Computed values

[r2SCAN+rVV10] Sr2InBi4 (space group I4/mmm): occupied Bi 6p band center relative to the Fermi level = -2.23 eV
[r²SCAN] LaPdGaGe2 (space group I-4m2): unscreened free-electron (Drude) plasma energy = 3.13 eV, minimum Drude plasma frequency over polarization directions = 3.01 eV, energy of the lowest-lying plasmon = 14.47 eV, fraction of incident sunlight absorbed by an opaque specimen = 40 %, luminous transmittance of a 10 nm thick film = 19 %, width of the hyperbolic frequency range = 0.00 eV
[r2SCAN+rVV10] C40H26K2O8 (space group C2/c): hole effective mass mh* at 21° from [001] = 15 mₑ, hole effective mass mh* at 19° to the [101] axis = 27 mₑ
[r²SCAN] BaAg2Zn4 (space group I4/mmm): Vzz(Ba) = -2.60 ×10²¹ V/m², η of the EFG at Ba = 0.00, unsigned quadrupole coupling constant (QCC) of Ba = 14.8 MHz, highest Ba NQR frequency = 7.42 MHz, Vzz(Ag) = -2.01 ×10²¹ V/m², η of the EFG at Ag = 0.00